First-principles data

Task: estimate the vdW-DF3-opt2 result for Cd4SiGe3P4As4 in P1, #1 (remark: doubtful: it includes the strain energy of another functional's geometry).
Answer: energy relative to the composition-weighted average of CdSiPAs and CdGePAs in their Cc forms 0.834 meV/atom